{"compound": "BaSb2Se4", "space_group": "P2_1/c", "system": "Se vacancy, 4e (0.23, 0.16, 0.57)", "method": "DD-RSH-CAM", "remark": "further charges may be stable", "E(0/2+) - E_VBM [eV]": 0.78, "E_CBM - E(0/2+) [eV]": 0.96}
{"compound": "Ag2B2SeS3", "space_group": "C2", "system": "antisite Se on the S sublattice, 2b site (0, 0.3, 0.5)", "method": "r2SCAN with HSE06 band edges", "E(−/0) - E_VBM [eV]": 2.73, "E_CBM - E(−/0) [eV]": 0.02}
{"compound": "hexagonal delafossite copper scandium oxide", "system": "Sm on the Cu site, under the most favorable growth conditions for the defect", "method": "r2SCAN with HSE06 band edges", "formation energy (EF = Eg/2) [eV]": 4.26}
{"compound": "Mg2ZnS3", "space_group": "Cc", "system": "antisite Zn on the S sublattice, 4a position with (x, y, z) = (0.38, 0.08, 0.13)", "method": "hybrid DFT (HSE06)", "remark": "further charges may be stable", "E(2+/4+) - E_VBM [eV]": 0.66, "E_CBM - E(2+/4+) [eV]": 3.44, "E(+/2+) - E_VBM [eV]": 2.25, "E_CBM - E(+/2+) [eV]": 1.85, "E(0/+) - E_VBM [eV]": 2.51, "E_CBM - E(0/+) [eV]": 1.58}
{"compound": "KLaTe2", "space_group": "R-3m", "system": "Sb on the Te site", "method": "r2SCAN+rVV10 with HSE06 band edges", "number of unpaired electrons per defect of charge +3": 0.00, "number of unpaired electrons per defect of charge 0": 1, "number of unpaired electrons per defect of charge -1": 0.00}
{"compound": "Ba3SrTi4O12 (110)", "space_group": "I4mm", "system": "outermost layer half a layer of O, subsurface Ba2Ti2O2 and, on the other side, outermost layer half a layer of O, subsurface BaSrTi2O2", "method": "DFT (r2SCAN)", "mean E_surf [J/m2]": 1.25, "isotropic part of the mean tensile surface stress [N/m]": 0.2}
{"compound": "cubic gallium arsenide", "system": "complex of Cu on the Ga site and Si on the As site", "method": "DFT (r2SCAN)", "remark": "Cu_Ga–Si_As can rearrange into a lower defect", "E(2−/−) - E_VBM [eV]": 0.57, "E(3−/2−) - E_VBM [eV]": 1.11}
{"compound": "bismuthinite (Bi2S3)", "space_group": "Pnma", "system": "V on Bi's site, site 4c at 0.01 0.25 0.17", "method": "r2SCAN+rVV10 with HSE06 band edges", "E(+/2+) - E_VBM [eV]": 0.87, "E_CBM - E(+/2+) [eV]": 1.12, "E(0/+) - E_VBM [eV]": 1.01, "E_CBM - E(0/+) [eV]": 0.97, "E(−/0) - E_VBM [eV]": 1.37, "E_CBM - E(−/0) [eV]": 0.61}
{"compound": "Y2ZnSe4 spinel", "system": "F on the Se site, under the most favorable growth conditions for the defect", "method": "r2SCAN+rVV10 with HSE06 band edges", "energy of formation for net charge +1 with the electron chemical potential at the VBM [eV]": -0.63, "energy of formation for net charge 0 with the electron chemical potential at the VBM [eV]": 0.41}
{"compound": "X2-Er2SiO5", "space_group": "C2/c", "system": "(10-1) surface, ending in O over O and Er, from the bulk band edges", "method": "DFT (r2SCAN)", "remark": "4f levels left out", "E_vac − E_CBM [eV]": 2.11}
{"compound": "Ag2MnAlSe4 (110)", "space_group": "I-4", "system": "outermost layer half a layer of Se, subsurface Se and AgMn", "method": "r2SCAN+rVV10", "WF [eV]": 5.77}
{"compound": "Sc4Pd3Zn (100)", "space_group": "P4/mmm", "system": "outermost layer 4 Sc, subsurface Pd3Zn and, on the other side, outermost layer Pd3Zn, subsurface 4 Sc", "method": "DFT (r2SCAN)", "mean E_surf [J/m2]": 1.68, "isotropic part of the mean tensile surface stress [N/m]": 1.0}
{"compound": "La4Ge3S12", "space_group": "R3c", "system": "(11-20) surface, ending in S (out of LaS2) over LaS (out of LaS2) and GeS, from the bulk band edges", "method": "hybrid DFT (HSE06)", "ionization potential (IP) [eV]": 6.82}
{"compound": "rutile magnesium fluoride", "space_group": "P4_2/mnm", "system": "Li on the Mg site", "method": "hybrid DFT (HSE06)", "remark": "further charges may be stable", "PL FWHM (300 K, electron capture, initial charge 0) [eV]": 0.80}
{"compound": "Ba2As2S5 (210)", "space_group": "Pca2_1", "system": "outermost layer Ba (out of Ba4S2), subsurface S, S (out of AsS3), half a layer of S, AsS2 (out of AsS3), AsS2, Ba3S2 (out of Ba4S2) and As", "method": "r2SCAN+rVV10", "theoretical surface electronic gap [eV]": 1.52}
{"compound": "half-Heusler ZrNiSn", "space_group": "F-43m", "system": "N on Sn's site, in the growth that favours it most", "method": "r2SCAN with HSE06 band edges", "remark": "further charges may be stable", "energy of formation for net charge +1 with the electron chemical potential at the VBM [eV]": 5.36, "energy of formation for net charge 0 with the electron chemical potential at the VBM [eV]": 5.64}